Calculated properties

We ran r²SCAN on orthorhombic In2O3 [Pbcn, #60] (for T = 300 K) and found that its Λ_median of heat-carrying phonons is 87 nm, its median phonon group velocity (heat-carrying modes) is 3.0 km/s and its median phonon lifetime (heat-carrying modes) is 28 ps.
We ran HSE06 + SOC on holes in monoclinic Cu2GaAlSe2S2 [C2, #5] and found that its maximum S²σ/τ at 300 K for abs(S) ≥ 100 μV/K is 13 ×10¹⁰ W/(m K² s).